First-principles data

With r²SCAN+rVV10, we obtain for a single Mg atom adsorbed on the bare (001) surface of W₂N in the tetragonal β-Mo₂N structure (remark: this method missed its lab check on metal adatoms; the program warned about an electronic state; the slab's magnetism may be an artefact; the surface is metastable, as it has a lower form) an energy of adsorption from the free atom (negative for stable adsorption) of -2.210 eV. With B2GP-PLYP-D3(BJ)//ωB97X-D3(BJ), we obtain for dissociative ionization of gaseous GeH(SiH₃) to GeH⁺ + SiH₃ + 2e⁻ by electron impact (remark: not checked against measurements) a thermodynamic threshold energy at 0 K of 10.15 eV. With ωB97M-V//r²SCAN+rVV10, we obtain for AlMe2(OiPr) adsorbed on β-Si3N4(0001) with 6.0 F and 6.0 NH per nm² (coverage 0.67 per nm², reacted: split into AlC4H10OF (with F from the surface, on F) and CH3 (on Si), 1 Al-C bond opened) (remark: not checked against measurements; counts from the monomer, though the vapour can be largely dimers; other products may be lower) an E_ads for reactive adsorption from the gas phase (negative if exothermic) of -1.40 eV. With LAK on r²SCAN geometries, we obtain for an O atom (bonded to 1 Ga and 2 Zn; 3.08 Å from the defect) at an O vacancy (charge 0; the missing O was bonded to 1 In, 1 Ga and 2 Zn; nearest metals Ga at 1.7 Å, Zn at 1.7 Å, In at 2.6 Å, Zn at 2.8 Å and Ga at 3.7 Å) in a-InGaZnO₄ (cooling rate 3 K/ps) (remark: such values missed their lab check; a learned potential made the glass) an oxygen-17 quadrupolar coupling C_Q of 4.43 MHz.